monoclinic HfO₂ (P2₁/c), S replacing O next to N replacing O, charge 0, spin 1/2, on the O site with 4 Hf at a mean 2.20 Å and the O site with 3 Hf at a mean 2.08 Å, about C1 symmetry, nucleus: Hf with 5 O at 2.06 to 2.25 Å, 1 N at 2.18 Å and 1 S at 2.59 Å, 2.18 Å from the atom with the most spin by r2SCAN on HSE06 geometries (remark: this charge is never the stable one) => net unpaired spin inside the atomic Voronoi polyhedron 0.001 electrons